Simulation summary

optB88-vdW//rev-vdW-DF2 predicts that CHC* + O* → C2* + OH* on W(110) (remark: the same calculation in rev-vdW-DF2 missed its lab check) has a transition-state energy relative to the separately adsorbed reactants of 1.90 eV.
r2SCAN + Boltzmann transport with a constant mean free path predicts that Rb3Cu8Se6 (C2/m, no. 12) (relaxed using the r2SCAN functional, b the shortest axis and a the longest) (remark: this method missed its lab check; so anisotropic that a polycrystal's value can lie far from the mean) has a direction-averaged ordinary low-field Hall coefficient RH at 295 K (negative for electrons) of 6.09 ×10⁻¹⁰ m³/C.
DFT-PBEsol gives Sc-doped wurtzite AlN with Sc on 37.5% of cation sites (stress-free, one Al30Sc18N48 SQS, homogeneous ferroelectric reversal along the path through the layered-hexagonal nonpolar reference) a Ps = ΔP/2 along the c axis of 105.2 μC cm⁻².
DFT (LDA) predicts that Hf0.5Zr0.5O2:(V,N) in the polar Pca2₁ phase, 12.5% cation-site V and 6.25% anion-site N (zero stress, single Hf14Zr14V4O60N4 SQS, single domain, axis 1 ∥ long axis, axis 3 ∥ P (fluorite reference)) (remark: not checked against measurements) has a C44 of 77 GPa, a C55 of 56 GPa and a C66 of 99 GPa.
r2SCAN+rVV10 gives hexafluorobutadiene adsorbed on hydroxylated monoclinic HfO2(-111), with 2.3 terminal OH and 2.3 bridging OH per nm² (undissociated, 0.76 molecules/nm²) (remark: a bond of the surface opens) a surface deformation energy of 1.89 eV, a deformation energy of the adsorbate of 3.46 eV, an interaction energy of adsorbate and substrate frozen in their adsorbed geometries of -6.51 eV and a nonlocal dispersion contribution to the adsorption energy of -0.51 eV.
r2SCAN+rVV10 predicts that a shorted capacitor of wurtzite Al0.67Sc0.33N (0001) on Ti-ended TiN(111) and under Al(111) (8 cation planes thick, ordered alloy with zigzag chains of the rarer cation, rock-salt TiN and fcc Al strained to fit the film, abrupt single-domain model, polarized toward the top interface, planes counted from the interface that the polarization points away from) (remark: not checked against measurements; the bottom electrode is strained by up to 5.6%) has a mean Bader charge per cation in cation plane 7 of 2.23 e and a mean Bader charge per cation in cation plane 8 of 2.05 e.
DFT-r2SCAN predicts that an O atom (bonded to 3 In; 2.77 Å from the defect) at an O vacancy holding one H (charge -1; as H on metal; the missing O was bonded to 3 In; nearest metals In at 2.1 Å, In at 2.2 Å, In at 2.4 Å, Ga at 2.9 Å and In at 3.5 Å) in a-In–Ga–Zn–O with cation ratio In:Ga:Zn = 10:1:1 (remark: not checked against measurements; a learned potential made the glass; it may ionize in a larger cell; metals trap two of the electrons, and in HSE06 such forms are almost never as stable as charge +1; includes a lasting rearrangement of the glass; without the cell's charged background, about 0.2 eV higher per unit of positive charge; with the core hole its sign may differ) has an initial-state O 1s core-level binding energy shift relative to the O average in the defect-free film of -0.38 eV and a change in the atom's initial-state O 1s binding energy on introducing the defect of -0.08 eV.
RPBE//rev-vdW-DF2 gives the deposition of MoSi2(s) from MoCl5(g) and 13/12 Si3H8(g), releasing 5/4 SiCl4(g) and 13/3 H2(g) (remark: this method missed its lab check, putting depositions too far uphill) a ΔE_elec of reaction of -4.57 eV, a reaction free energy at 200 °C with each gas at 1 bar of -6.11 eV, a reaction free energy at 300 °C with each gas at 1 bar of -6.39 eV and a reaction free energy at 400 °C with each gas at 1 bar of -6.68 eV.
RPBE on r2SCAN+rVV10 geometries gives a shorted capacitor of tetragonal (P4mm) KNbO3 (001) between Ru-ended RuAl(001) electrodes (17 cation planes thick, ending in KO, CsCl-type RuAl strained to fit the film, abrupt single-domain model) (remark: the same calculation in HSE06 missed its lab check; the electrode is strained by up to 5.8%; sensitive to the k-mesh; carriers spilled into the film in r2SCAN+rVV10, so barriers and fields reflect a pinned band edge, not the interface) an electron Schottky barrier height with polarization pointing away from the interface of 0.05 eV, a Schottky barrier for electrons ΦBn (P toward the contact) of -0.35 eV, a hole injection barrier at the electrode from which the polarization points away of 1.59 eV and a φBp at the interface where P points from the film into the electrode of 1.99 eV.
HSE06 (relaxed in HSE06) gives (N2)_i in amorphous In–Ga–Zn–O (In:Ga:Zn = 1:1:2) (EF = EC, N2 gas reference) (remark: a learned potential made the glass; not checked against measurements; without dispersion) a standard deviation among sites neighboring voids of the formation energy of the defect with charge 0 of 0.48 eV.
ωB97X-D3(BJ) gives the transition state of the gas-phase reaction Al(CH3CH(CH3)O)(CH3)2 + Si(OOH)(OSiH3)3 → Al(OOSi(OSiH3)3)(CH3CH(CH3)O)(CH3) + CH4 (singlet path; second reactant: a molecular model of a hydroperoxide; surface modeled: silica) (remark: another of the model's groups binds in the highest saddle, which may lie too low) a distance between the Al and C atoms of the bond being broken of 2.12 Å, a Mayer bond index of the breaking Al···C bond of 0.74, a distance between the H and O atoms of the bond being broken of 1.24 Å, a Mayer bond index of the breaking H···O bond of 0.42, a length of the developing aluminum–oxygen bond of 2.13 Å and a Mayer bond index for the forming Al-O bond of 0.39.
ωB97M(2)//PBE0-D3(BJ) predicts that the gas-phase reaction Ga(acac)3 → Ga(acac)2 + acac (acac: acetylacetonato) (remark: not checked against measurements; the program warned about an electronic state) has a reaction enthalpy for bond cleavage at 298 K of 434.8 kJ mol⁻¹.
CCSD(T)//PBE0-D3(BJ) gives the gas-phase reaction BMe2(NHEt) → BMe2(NH2) + C2H4 (remark: not checked against measurements) a reaction enthalpy at 298 K of 66.6 kJ mol⁻¹.
optB88-vdW//rev-vdW-DF2 gives RhH(PF3)4 adsorbed on Al/Rh-terminated RhAl(110) (remark: the same calculation in rev-vdW-DF2 missed its lab check on binding energies) a harmonic-oscillator adsorption free energy at 10 Pa, 200 °C of 0.60 eV, a harmonic-oscillator adsorption free energy at 10 Pa, 300 °C of 0.88 eV and a harmonic-oscillator adsorption free energy at 10 Pa, 400 °C of 1.15 eV.
r2SCAN+rVV10 predicts that the reaction Al* + F* + Ga(NMe2)3(g) → Al(NMe2)* + GaF(NMe2)2(g) at a top Al atom (originally bonded to 4 F and 2 O) on AlOF in amorphous form (on a reconstructed surface, cell area 1.39 nm²) (remark: not checked against measurements; one site of one small amorphous model) has a ligand uptake energy (negative = exothermic) of 0.05 eV.
RPBE//rev-vdW-DF2 gives Si2Cl6 on Si-terminated TaSi2(10-12) (remark: the same calculation in rev-vdW-DF2 missed its lab check) an adsorption energy ΔE_ads (exothermic negative) of 0.42 eV and a ΔE_form with HCl, SiH4 and H2 gases as the energy reference of -3.60 eV.
DFT-r2SCAN gives a Br_{O} center in bixbyite indium oxide (Ia-3, no. 206) (defect charge of +3) a Bader charge on a single O atom at 1.8 Å from the defect centre of -0.94 e, a Bader charge on a single In atom at 2.6 Å from the defect centre of 1.82 e, a Bader charge on a single In atom at 2.8 Å from the defect centre of 1.88 e, a Bader charge on a single In atom at 2.9 Å from the defect centre of 1.88 e, a mean Bader charge on 2 O atoms at 3.0 Å from the defect centre of -1.27 e and a Bader charge on a single O atom at 3.1 Å from the defect centre of -1.27 e.
rev-vdW-DF2//r2SCAN+rVV10 predicts that the reaction Zn* + 2 F* + 2 CH3OH(g) → Zn vacancy + Zn(OCH3)2(g) + 2 HF(g) at a top Zn atom (originally bonded to 5 F) on ZnF2(110) (1.65 nm² supercell) (remark: r2SCAN+rVV10 missed its lab check on which materials etch) has an overall reaction energy per atom removed of 3.81 eV.
B2GP-PLYP-D3(BJ)//ωB97X-D3(BJ) predicts that the gas-phase ion-pair formation e⁻ + SiMe3(O2CH) → SiMe2(O2CH)⁺ + CH3⁻ + e⁻ (remark: not checked against measurements) has a reaction threshold energy from thermochemistry at 0 K of 9.66 eV.
r2SCAN + Kubo-Greenwood on PBEsol geometries predicts that a random distribution of Si on the Ti sublattice of titanium nitride (Fm-3m, no. 225) (concentration 12% on the titanium sublattice, 5.8 per 100 sites overall, frozen ions, orientationally averaged) (remark: not checked against measurements) has a ρ0 of 55.8 micro-ohm cm and a specific residual resistivity of the defects ρ0/c of 9.7 μΩ cm per % of sites.
transition-state theory on optB88-vdW//r2SCAN+rVV10 (no better than guessing on published processes) predicts that the initial uptake of HfCl4 after the inhibitor acetic acid (100 Pa; a full layer wherever it stays) on bare Cu(111) vs. β-Si3N4(0001), σ(OH) = 6.0 nm⁻², σ(NH) = 6.0 nm⁻² (precursor pressure at the surface 10 Pa) (remark: r2SCAN+rVV10 missed its lab check on sticking probabilities; first steps on ideal surfaces, not a film's selectivity; the limits are for a further step that takes 1 s or no time; the slab has a lower form; this approach missed its lab check on selectivity; uptake on Cu(111) is rough; uptake on hydroxylated Si3N4 may be too low) has a lower end of the estimated range of log10 of the Cu(111) versus hydroxylated Si3N4 uptake-rate ratio at 150 °C of 0.0, a lower end of the estimated range of log10 of the Cu(111) versus hydroxylated Si3N4 uptake-rate ratio at 250 °C of -0.1, a lower end of the estimated range of log10 of the Cu(111) versus hydroxylated Si3N4 uptake-rate ratio at 350 °C of 4.3, an upper end of the estimated range of log10 of the Cu(111) versus hydroxylated Si3N4 uptake-rate ratio at 150 °C of 6.5, an upper end of the estimated range of log10 of the Cu(111) versus hydroxylated Si3N4 uptake-rate ratio at 250 °C of 6.2 and an upper end of the estimated range of log10 of the Cu(111) versus hydroxylated Si3N4 uptake-rate ratio at 350 °C of 6.0.
r2SCAN+rVV10 predicts that the reaction Al-O + HF → Al-F + H-O of one molecule with one Al-O bond in amorphous HfAl2O5 network (in the reaction product formed at one typical 1.84 Å bond, where the attacked Al had 6 O ligands and the departing O bound 3 Al at 98° and 105° to that bond) (remark: a learned potential made the glass; other bonds change too; the molecule splits at another bond first; the attacked bond doesn't fully break) has an Al(attacked)–O(leaving) distance of 2.13 Å, a r(Al_attacked–F_molecule) of 1.82 Å, a distance between the F of the molecule and the transferred H of 3.58 Å and a distance between the leaving-group oxygen and the transferring hydrogen of 0.98 Å.
LAK on r2SCAN geometries gives a Zn atom (bonded to 3 O; to 4 O without the defect; 2.65 Å from the defect) at an O vacancy (charge 0; the missing O was bonded to 1 In, 1 Ga and 1 Zn; nearest metals In at 1.6 Å, Ga at 1.6 Å, Zn at 2.7 Å, Zn at 3.1 Å and Ga at 3.4 Å) in amorphous form of InGaZnO4 (remark: such values missed their lab check; a learned potential made the glass) a ⁶⁷Zn NMR quadrupolar coupling parameter C_Q of 42.6 MHz.
DFT-HSE06 predicts that Zn on Ga's site in CuAu-ordered GaAlAs2 (P-4m2) (an ordered alloy) (remark: not checked against measurements) has a q_max (stable charge states) of 0.00 e and a minimum stable charge state of -1 e.